Calculated properties

With ωB97X-D3(BJ), we obtain for the transition state of the gas-phase protolysis MoH2(EtCp)2 + N2H4 → MoH2(NH2NH)(EtCp) + EtCpH (singlet path; EtCpH: 1-ethylcyclopentadiene) a magnitude of the imaginary frequency of 1232 cm-1 and a total Hirshfeld charge on the first reactant's atoms of -0.18 e.

With r2SCAN+rVV10, we obtain for the band of the antisymmetric N-H stretch of weakly hydrogen-bonded NH2 bonded to Hf and Si (the lower in wavenumber of 2 such; one mode per cell) at the reacting site after the step N-H* + N-Hf(NH2)3* → (N)2Hf(NH2)2* + NH3 (earlier: HfCl4 binds at N-H and loses Cl as HCl, then NH3 replaces the grafted group's Cl with NH2, releasing HCl (three times)) on (0001) surface of β-Si₃N₄ bearing 6.0 NH₂ and 6.0 NH per square nanometer (in-plane cell area of 1.5 nm²) (remark: such values missed their lab check in r2SCAN+rVV10; the product may have lower forms; rough for a hydrogen-bonded group) an anharmonic wavenumber (Morse estimate) of 3338 cm-1.

Calculations on diffusion of interstitial platinum in α-quartz GeO₂ (P3₁21) (path: the lowest for long-range travel along one line, charge 0) with r²SCAN (remark: a rival form or path lies close; not checked against measurements) yield a lowest principal value of the saddle's elastic dipole less the ground state's orientation average (positive if it expands the crystal) of -3.5 eV, a middle principal value of the saddle's elastic dipole less the ground state's orientation average (positive if it expands the crystal) of 1.4 eV and a highest principal value of the saddle's elastic dipole less the ground state's orientation average (positive if it expands the crystal) of 4.9 eV.

With HSE06 on r2SCAN+rVV10 geometries, we obtain for antipolar o-HfO₂ (Pbca) with 6.25% Gd cation substitution compensated by 1.56% vacancies on the O sublattice (Hf₃₀Gd₂O₆₃ SQS supercell, one configuration, matched to the polar phase's (111) plane at -1% biaxial strain, own lowest-energy orientation) (remark: not checked against measurements; 4f levels left out) a highest filled level relative to the polar Pca21 film's (aligned at the anions) of -0.13 eV and a lowest empty level relative to the polar Pca21 film's (aligned at the anions) of 0.56 eV.

Calculations on the surface reaction SiBrI₂(ads) → SiBrI(ads) + I(ads) on ScSi(010) with mixed Sc/Si termination (c < a < b) with rev-vdW-DF2 (remark: further bonds break past the saddle) yield a Si-I distance in the transition state (breaking bond) of 3.08 Å, a magnitude of the transition state's imaginary frequency (rigid slab) of 8 cm-1, a net Bader charge on the adsorbate in the transition state of -1.22 e and a zero-point correction to the forward barrier of 0.00 eV.

With GGA-PBEsol, we obtain for Cl diffusion along the Σ5 (310)[001] symmetric tilt grain boundary in fcc Cu (remark: the same calculation in r2SCAN missed its lab check) an activation energy including any defect formation (along [001]) of 0.87 eV, an activation energy including any defect formation (along [1-30]) of 1.33 eV, an activation energy in the easiest direction minus the bulk's of -0.73 eV and an activation energy in the easiest direction minus the bulk's, plus the segregation energy of -1.83 eV.

With rev-vdW-DF2, we obtain for the band of the O-H stretch of hydrogen-bonded OH bonded to Si (the lower in wavenumber of 2 such; one mode per cell) at the reacting site before the step O-H* + O-Si(nPr)Cl2* → (O)2Si(nPr)Cl* + HCl (earlier: Si(nPr)Cl3 binds at O-H and loses Cl as HCl) on amorphous SiO₂ with 4.1 OH/nm² (in-plane cell area of 1.5 nm²) (remark: one small patch, and a learned potential made the glass) a mean length of the stretching bonds of 0.989 Å.

With HSE06 ΔSCF on r2SCAN geometries, we obtain for an In atom (with a share of the trapped electrons; neighbours O at 2.10, 2.18, 2.29, 2.35 and 2.39 Å; nearest metal In at 2.79 Å; 2.73 Å from the defect) at interstitial H (charge -1; as a hydroxyl; nearest metals Ga at 2.3 Å, Ga at 2.6 Å, In at 2.6 Å, Ga at 2.7 Å and In at 2.7 Å) in amorphous In-Ga oxide (In:Ga = 1:1) (remark: not checked against measurements; a learned potential made the glass; metals trap two of the electrons, and in HSE06 such forms are almost never as stable as charge +1; includes a lasting rearrangement of the glass; without the cell's charged background, about 0.2 eV higher per unit of positive charge) a core-level In 3d binding-energy shift (relative to its element's mean in the defect-free film) of -0.35 eV.